r²SCAN run on amorphous SrTiO3, interstitial Al, mean over sites, Fermi level at the valence band's top, against fcc Al (remark: the same calculation in HSE06 failed its lab check; a learned potential made the glass) finished: E_f (q = +3) = -8.51 eV, E_f (q = +2) = -5.67 eV, E_f (q = +1) = -2.55 eV
r²SCAN run on a-In0.1429Ga0.1429Zn0.1429O0.5714, Mo substitutional on In, site average, Fermi energy at the valence-band edge, relative to body-centred cubic molybdenum and tetragonal indium (remark: the same calculation in HSE06 failed its lab check; a learned potential made the glass) finished: E_f (q = +3) = -4.47 eV, E_f (q = +2) = -3.27 eV, E_f (q = +1) = -1.48 eV
r²SCAN run on a-Al0.5N0.5, Cu substitutional on Al, EF = E_VBM, μ_Cu = E(fcc Cu), μ_Al = E(fcc Al), energies per atom, average over sites (remark: the same calculation in HSE06 failed its lab check in oxides; a learned potential made the glass) finished: E_f (q = -1) = 5.94 eV, E_f (q = -2) = 7.76 eV
r²SCAN run on a-Al0.2857Mg0.1429O0.5714, Cr substitutional on Mg, site-averaged, EF at the VBM, referenced to bcc Cr and hcp Mg (remark: the same calculation in HSE06 failed its lab check; a learned potential made the glass) finished: E_f (q = +3) = 0.45 eV, E_f (q = +2) = -0.15 eV, E_f (q = +1) = 0.34 eV, E_f (q = 0) = 2.63 eV, E_f (q = -1) = 6.89 eV
r²SCAN run on a-Hf0.1818Si0.1818N0.1818O0.4545, Se substitutional on O, averaged over sites, EF = E_VBM, μ referenced to trigonal Se and molecular O2 (remark: the same calculation in HSE06 failed its lab check in oxides; a learned potential made the glass) finished: E_f (q = +2) = 3.52 eV, E_f (q = +1) = 4.31 eV, E_f (q = 0) = 4.71 eV, E_f (q = -1) = 7.87 eV
HSE run on amorphous Nb2O5, interstitial H, mean over sites, Fermi level at the valence band's top, against H2 molecules (remark: this method failed its lab check; a learned potential made the glass; the carrier often lies away from the defect) finished: E_f (q = 0) = 0.04 eV, E_f (q = -1) = 4.04 eV